wurtzite GaN (space group P63mc), B on Ga's site next to F on N's site, charge +1, spin 1/2, about C1 symmetry, nucleus: Ga with 3 N at 1.95 to 1.96 Å, with the most spin by DD-PBE0 on HSE06 geometries (remark: this charge is never the stable one; the isotropic part lacks core polarization) => Fermi contact term for ⁶⁹Ga 2201 MHz, Ga-69 dipolar hyperfine constant A_dip (A∥ = A_iso + 2A_dip) 82.5 MHz
β-gallium(III) oxide, Ga-site Al adjacent to Ga-site Ca, charge +1, spin 1, on the Ga site with 6 O at a mean 2.00 Å and the Ga site with 6 O at a mean 2.00 Å, about C1 symmetry, nucleus: Ga with 4 O at 1.80 to 1.92 Å, 3.86 Å from the atom with the most spin by r2SCAN on HSE06 geometries (remark: the isotropic part lacks core polarization; in a test radical the isotropic part was over 25% off the all-electron value) => Fermi contact term for ⁶⁹Ga -36.9 MHz, Ga-69 dipolar hyperfine constant A_dip (A∥ = A_iso + 2A_dip) 0.81 MHz